Q: What does PBEsol+U give for AgCuF6 (space group R-3, #148) ((11-20) in-plane biaxial strain of +2.4%) (remark: doubtful: a missing or small moment may come from starting with too little spin, or none)?
A: The largest spin moment on one atom is 0.001 μB.